DFT results

We ran RPBE at r²SCAN's lattice on the (Ti$_{Hf}$ + N$_{i}$) complex in m-hafnium oxide (q = +1, point group C1) and found that its ⟨d(N–O)⟩ over 2 O neighbors of the defect N is 1.463 angstrom.